ωB97M-V//r2SCAN+rVV10 predicts that the reaction Ti(acac)* + F* + Hacac(g) → Ti(acac)2* + HF(g) at a top Ti atom (originally bonded to 4 O and 2 F) on anatase TiO<sub>2</sub>(101) fluorinated to 10.3 F per nm² (cell area 1.16 nm²) (remark: not checked against measurements; crowded by its periodic images) has a reaction energy of the ligand's uptake of 0.22 eV.
r²SCAN gives self-diffusion in pure bulk copper (remark: this method missed its lab check) a migration barrier of the Cu vacancy of 0.80 eV and a migration barrier of the Cu self-interstitial of 0.13 eV.